Computed values

According to r2SCAN, Ba<sub>2</sub>SrCaO<sub>4</sub> (space group #10) (shear strain of +3.6% between the [100] and [010] directions) has an energy relative to the unstrained structure of 3.242 meV per atom and a tangential stress of 1.580 GPa.